DFT results

Task: estimate the MACE-MPA-0 (machine-learned potential) result for TiW5Sb2 (P-4m2) (remark: without LO-TO splitting).
Answer: top zone-centre optical mode 219 cm-1

Task: estimate the PET-MAD-S 1.6 (machine-learned potential) result for CdBeGeTe4 (I-4) (remark: without LO-TO splitting).
Answer: top zone-centre optical mode 430 cm-1

Task: estimate the LDA result for Rb2SeCl6 (Fm-3m) (remark: without LO-TO splitting).
Answer: top zone-centre optical mode 294 cm-1

Q: What does r2SCAN give for lutetium tantalate (LuTaO4) (P2/c) (remark: without LO-TO splitting)?
A: The top zone-centre optical mode is 821 cm-1.